{"formula": "orthorhombic Ta2O5", "sg": "Pmmn", "case": "(010) face, 19.5 Å film", "xc": "PBEsol", "specific surface energy [J/m2]": 0.77}